compound, symmetry, method, result
Ba₅Pd₂Sn, I4/mcm, r2SCAN, ρλ along the worst axis 84.2 ×10⁻¹⁶ Ω m²; spin polarisation of the current -29 %
Sr₃Ag₉Zn₂, Immm, r2SCAN, ρλ along the worst axis 23.0 ×10⁻¹⁶ Ω m²
Ta₂WSe₂S₄, P3m1, r2SCAN+rVV10, ρλ along the worst axis 413 ×10⁻¹⁶ Ω m²; spin polarisation of the current 14 %
YReB₄, Pbam, r2SCAN, ρλ along the worst axis 45.8 ×10⁻¹⁶ Ω m²
Ca₂PdGe₃, P6/mmm, r2SCAN, ρλ along the worst axis 44.1 ×10⁻¹⁶ Ω m²
La3Ni2P2N3, I4/mmm, r2SCAN, ρλ along the worst axis 117 ×10⁻¹⁶ Ω m²
FeCoNi₃, Cmcm, r2SCAN, ρλ along the worst axis 9.81 ×10⁻¹⁶ Ω m²; spin polarisation of the current 72 %
TiNbPd₂, P4/mmm, r2SCAN, ρλ along the worst axis 7.22 ×10⁻¹⁶ Ω m²
La₁₂Ni₅Al, Immm, r2SCAN, ρλ along the worst axis 31.3 ×10⁻¹⁶ Ω m²
Ba₃MgIn₂, P4/mmm, r2SCAN, ρλ along the worst axis 29.9 ×10⁻¹⁶ Ω m²
Fe₄NiRh, C2/m, r2SCAN, ρλ along the worst axis 10.3 ×10⁻¹⁶ Ω m²; spin polarisation of the current 59 %
InGa₅Al, P4/mmm, r2SCAN, ρλ along the worst axis 10.7 ×10⁻¹⁶ Ω m²
CaMg₂In, Pmmn, r2SCAN, ρλ along the worst axis 30.9 ×10⁻¹⁶ Ω m²
Y₄TeS₂, R3̄m, r2SCAN+rVV10, ρλ along the worst axis 150 ×10⁻¹⁶ Ω m²; spin polarisation of the current 26 %
AgGa₇Al₃, P3m1, r2SCAN, ρλ along the worst axis 18.4 ×10⁻¹⁶ Ω m²
SmFeSi, P4/nmm, r2SCAN, ρλ along the worst axis 35.6 ×10⁻¹⁶ Ω m²